Computed values

With MACE-MPA-0+D3(BJ) (machine-learned potential), we obtain for CdSSe₄ in Pmn2₁, #31 (+0.8% [100] uniaxial strain) a strain energy Es of 0.219 meV atom⁻¹ and a uniaxial stress σ (positive in tension) of 0.279 GPa.
Calculations on Hf₂SnSiO₈ in I4̄m2, #119 (+2% (001) biaxial strain, out-of-plane dimension fixed) with MACE-MPA-0 (machine-learned potential) yield a strain energy Es of 12.08 meV atom⁻¹ and a ⟨σ∥⟩ (tension positive) of 7.476 GPa.